Calculated properties

orthorhombic SrSn(001) grown on rhombohedral Ga<sub>3</sub>PO<sub>7</sub>(11-20) by r2SCAN+rVV10 => minimum interfacial distance 2.37 Å, interface dipole (ID) -0.767 eV
hexagonal MoP(10-11) grown on hexagonal Al<sub>5</sub>C<sub>3</sub>N(0001) by r2SCAN+rVV10 => minimum interfacial distance 2.35 Å, interface dipole (ID) 1.03 eV
Fm-3m Au(111) on R-3m RbNdSe2(10-14), fit 2 by r2SCAN+rVV10 => minimum interfacial distance 2.70 Å, interface dipole (ID) 1.62 eV
tetragonal MoO<sub>2</sub>(100) grown on monoclinic MgV<sub>2</sub>O<sub>6</sub>(001), lattice match 2 by r2SCAN+rVV10 => minimum interfacial distance 1.86 Å, interface dipole (ID) 0.953 eV
hexagonal WC(10-10) grown on cubic ZnGa<sub>2</sub>O<sub>4</sub>(110) by r2SCAN+rVV10 => minimum interfacial distance 1.40 Å, interface dipole (ID) -0.0433 eV
Fm-3m Au(100) on Fd-3m ZnGa2O4(110), fit 4 by r2SCAN+rVV10 => minimum interfacial distance 2.34 Å, interface dipole (ID) -0.0678 eV
tetragonal Nb<sub>3</sub>Si<sub>2</sub>(110) grown on trigonal MgCl<sub>2</sub>(0001) by r2SCAN+rVV10 => minimum interfacial distance 3.48 Å, interface dipole (ID) 0.625 eV
tetragonal TaMoN(001) grown on trigonal SrMg<sub>2</sub>Sb<sub>2</sub>(10-11) by r2SCAN+rVV10 => minimum interfacial distance 2.11 Å, interface dipole (ID) -0.155 eV
hexagonal Zr<sub>2</sub>InN(0001) grown on TiO<sub>2</sub>(110) [P4<sub>2</sub>/mnm] by r2SCAN+rVV10 => minimum interfacial distance 2.11 Å, interface dipole (ID) -0.472 eV
rhombohedral Bi(0001) grown on trigonal AgScSe<sub>2</sub>(10-10), lattice match 2 by r2SCAN+rVV10 => minimum interfacial distance 3.14 Å, interface dipole (ID) -0.750 eV
Cmcm NbB(010) on F-43m InP(110) by r2SCAN+rVV10 => minimum interfacial distance 2.05 Å, interface dipole (ID) -0.867 eV
hexagonal YSi<sub>2</sub>(10-11) grown on hexagonal MoS<sub>2</sub>(0001) by r2SCAN+rVV10 => minimum interfacial distance 2.76 Å, interface dipole (ID) -0.437 eV
P-62m Pd2Si(10-10) on I41/a BaAu2O4(100) by r2SCAN+rVV10 => minimum interfacial distance 1.63 Å, interface dipole (ID) -0.153 eV
hexagonal VB<sub>2</sub>(10-11) grown on rhombohedral CaPdF<sub>6</sub>(01-12) by r2SCAN+rVV10 => minimum interfacial distance 1.36 Å, interface dipole (ID) -2.01 eV
Fm-3m RbI(100) on Fd-3m Si(100) by r2SCAN+rVV10 => minimum interfacial distance 2.81 Å, interface dipole (ID) -1.81 eV
Fm-3m K2Te(110) on Pn-3m Cu2O(110), fit 2 by r2SCAN+rVV10 => minimum interfacial distance 2.48 Å
P4/mmm BaNb4O6(001) on R-3 CaPdF6(11-20) by r2SCAN+rVV10 => minimum interfacial distance 2.41 Å, interface dipole (ID) -5.91 eV
Fm-3m Au(100) on P63/mmc CaIn2P2(0001), fit 2 by r2SCAN+rVV10 => minimum interfacial distance 2.67 Å, interface dipole (ID) 0.752 eV
cubic Nb(110) grown on rhombohedral Bi<sub>2</sub>Te<sub>2</sub>S(0001) by r2SCAN+rVV10 => minimum interfacial distance 2.71 Å, interface dipole (ID) 0.171 eV
orthorhombic BaAu<sub>2</sub>P<sub>4</sub>(001) grown on tetragonal SnO<sub>2</sub>(110) by r2SCAN+rVV10 => minimum interfacial distance 1.66 Å
cubic Fe<sub>3</sub>Al(111) grown on hexagonal MoS<sub>2</sub>(0001) by r2SCAN+rVV10 => minimum interfacial distance 2.21 Å, interface dipole (ID) -1.01 eV
P63/mmc C(0001) on R-3m NaErS2(0001) by r2SCAN+rVV10 => minimum interfacial distance 2.78 Å, interface dipole (ID) 1.36 eV
cubic LaZn(100) grown on orthorhombic Sr<sub>3</sub>SiO(010), lattice match 3 by r2SCAN+rVV10 => minimum interfacial distance 2.13 Å, interface dipole (ID) 1.63 eV
cubic Au(111) grown on monoclinic Te<sub>2</sub>O<sub>5</sub>(001) by r2SCAN+rVV10 => minimum interfacial distance 2.28 Å, interface dipole (ID) -0.0194 eV